Within PBEsol+DMFT, Mn₃Se₄Te₂ (space group P3m1, No. 156) is found to have a largest lasting moment of a d shell in the paramagnet of 3.247 μB and a largest instantaneous moment of a d shell of 3.469 μB. A neutral Mn-site vacancy (v_{Mn}) in CGaMnV (space group P3̄m1, No. 164) (32-atom host supercell) was studied in PBEsol+DMFT, where its largest lasting moment of a d shell in the paramagnet equals 1.814 μB and its largest instantaneous moment of a d shell equals 2.513 μB. As₂Mn₃O₂Sr₂ (space group I4/mmm, No. 139) was studied in PBEsol+DMFT, where its largest lasting moment of a d shell in the paramagnet equals 4.366 μB and its largest instantaneous moment of a d shell equals 4.439 μB. Within PBEsol+DMFT, neutral interstitial He (Heᵢ) in Cr₅CsS₈ (space group C2/m, No. 12) (28-atom host supercell) (remark: not the ground state) is found to have a largest lasting moment of a d shell in the paramagnet of 3.084 μB and a largest instantaneous moment of a d shell of 3.302 μB. AlCrMn (space group I4mm, No. 107) was studied in PBEsol+DMFT, where its largest lasting moment of a d shell in the paramagnet equals 0.165 μB, its largest instantaneous moment of a d shell equals 1.965 μB and its mass enhancement of the quasiparticles equals 1.327. Co₂ErSi₂ (space group I4/mmm, No. 139) was studied in PBEsol+DMFT, where its largest lasting moment of a d shell in the paramagnet equals 0.091 μB and its largest instantaneous moment of a d shell equals 1.367 μB. Within PBEsol+DMFT, a neutral Ag vacancy in Sc2MnAgC (space group P4/mmm) (30-atom cell) (remark: not the ground state) is found to have a largest lasting moment of a d shell in the paramagnet of 2.770 μB and a largest instantaneous moment of a d shell of 3.121 μB. Within PBEsol+DMFT, CrLaSe₃ (space group Pnma, No. 62) is found to have a largest lasting moment of a d shell in the paramagnet of 3.216 μB and a largest instantaneous moment of a d shell of 3.424 μB.